Within HSE06, CaSi$_2$S$_5$ [#122] is found to have a calculated direct gap E$_g$^dir of 3.51 eV.
Within HSE06, K3IrO5 [Immm] is found to have a calculated direct gap E$_g$^dir of 1.27 eV.